DFT results

The vacancy–nitrogen complex (V_{Ga}–N_{O}) in beta-Ga2O3 was studied in HSE06 (remark: N_O–v_Ga(-4) may not be converged; N_O–v_Ga can rearrange into a lower defect; shallow levels aren't counted), where its lowest stable charge equals -4 e.